r2SCAN-D4/SMD//B3LYP-D4 run on the aqueous cleavage of the Si-H bond of Si(OSiH3)3-H (a cluster model of silicon's native oxide) by HF with acetic acid, 3 further explicit waters, etchant at 1 mol/L, its parts already together, associative path (remark: this method missed its lab check; the change with temperature is unreliable) finished: log₁₀(k_TST/s⁻¹) per bond (80 °C, [preassociated etchant] = 1 M) = 1.7
r2SCAN run on amorphous InGaZnO4, O atom (neighbours Ga at 1.81 Å (which has 4 O), In at 2.17 Å (5 O), In at 2.21 Å (6 O); 3.6 Å from the defect) at an O vacancy holding one H (charge 0; as H on metal; the missing O was bonded to 2 In, 1 Ga and 1 Zn; nearest metals In at 1.9 Å, In at 2.1 Å, Zn at 2.2 Å, Ga at 3.3 Å and Ga at 3.4 Å) (remark: not checked against measurements; a learned potential made the glass; it may ionize in a larger cell; this form is never the stable one in HSE06) finished: oxygen-17 isotropic hyperfine coupling (HFC) = -61.2 MHz, principal ¹⁷O hyperfine coupling constant of smallest magnitude = -50.4 MHz, intermediate-magnitude ¹⁷O A-tensor principal component = -50.6 MHz, largest-magnitude principal component of the oxygen-17 hyperfine interaction = -82.7 MHz
r2SCAN run on Cu (space group Fm-3m), Ca on Cu's site at the top of the slip by 1/2[1-10] on (110) finished: QTAIM charge of Ca in the site adjacent to the fault plane = 1.25 e, distance between calcium and its closest atom, for Ca on the site nearest the fault plane = 2.527 angstrom, Q_Bader(Ca), far from the fault = 1.20 e, Ca nearest-neighbour distance far from the fault plane = 2.648 angstrom, defect relaxation volume away from the fault, in the bulk-like region = 14.2 Å^3
r2SCAN run on wurtzite-structure GaN containing 16.7 at.% magnesium and 16.7 at.% hafnium relative to total cations, stress-free, Ga32Mg8Hf8N48 SQS supercell, one configuration, monodomain (remark: not checked against measurements) finished: stress-form piezoelectric constant (e33) = 1.55 C/m2, stress-form piezoelectric constant (e31) = -0.48 C/m2, stress-form piezoelectric constant (e15) = -0.25 C/m2, effective piezoelectric stress coefficient e31,f of a clamped film = -1.14 C/m2
RPBE ΔSCF on r2SCAN+rVV10 geometries run on NiSi(010) (clean surface, Pnma indexing, b = shortest axis), surface Ni atom (bonded to 4 Si, and to As of the adsorbate; 0.1 Å above the adsorbate-free surface's top heavy atom) beside reacted AsH3 (split into AsH (on Ni and Si) and 2 × H (on Si)), adsorption density 0.89 nm⁻² (remark: its lab check passed, but had no case like this; the thin slab distorts; the surface is metastable, as it has a lower form; its calibration, in a metal, may not carry over; other products may be lower) finished: Ni 2p3/2 BE (vs. E_F, one-point calibration to experiment) = 853.05 eV
PBE0-D3(BJ)//ωB97X-D3(BJ) run on gaseous InF2(NH2), name: amidodifluoroindium (remark: not checked against measurements) finished: IE_v = 10.64 eV, adiabatic ionization potential = 9.70 eV, vertical electron affinity = 0.71 eV, EA_ad = 1.66 eV, vertical detachment energy (VDE) of the anion = 2.86 eV
r2SCAN+rVV10 run on 4H-SiC(0001), otherwise H-terminated, reaction C2H2(g) → C2H2* (addition to dangling bonds; one C atom bonds to the bare site) at a bare Si atom, neighbouring Si site occupied by H, cell area 0.98 nm² finished: d(C–Si) at the TS (bond formed) = 2.85 angstrom, lower bound on ν‡ (imaginary mode, absolute value) = 178 cm⁻¹
PBE0-D3(BJ)//ωB97X-D3(BJ) run on the gas-phase dissociative ionization e⁻ + PtI → Pt⁺ + I + 2 e⁻ (remark: not checked against measurements; includes a large, rough spin-orbit shift) finished: minimum energy thermochemically required for the reaction at 0 K = 11.57 eV
B2GP-PLYP-D3(BJ)//ωB97X-D3(BJ) run on gas-phase EI fragmentation pathway InFCl2 + e⁻ → InCl2 + F⁺ + 2e⁻ (remark: not checked against measurements) finished: minimum energy thermochemically required for the reaction at 0 K = 21.77 eV
r2SCAN on HSE06 geometries run on monoclinic ZrO2, As_Zr, charge -2, spin 1/2, about C1 symmetry, nucleus: Zr with 7 O at 2.06 to 2.28 Å, 3.16 Å from the atom with the most spin (remark: this charge is never the stable one; the isotropic part is numerically unsure by about 3 MHz; the isotropic part lacks core polarization; in a test radical the isotropic part was over 25% off the all-electron value) finished: isotropic ⁹¹Zr HFCC = 6.30 MHz
ωB97M-V//PBE0-D3(BJ) run on the gas-phase reaction InMe3 → InMe2 + Me (remark: not checked against measurements) finished: BDE_298 = 269.9 kJ/mol, ΔG_rxn at 298 K and 1 bar = 224 kJ/mol, ΔG_rxn at 500 K and 1 bar = 191 kJ/mol, ΔG_rxn at 700 K and 1 bar = 158 kJ/mol
ωB97X-D3(BJ) run on gaseous AuI2⁺, triplet, cation of: gold diiodide (remark: a ground state's spin is unsure) finished: gold–iodine distance (centre to ligand) = 2.525 angstrom, bond angle ∠(I–Au–I) = 179 °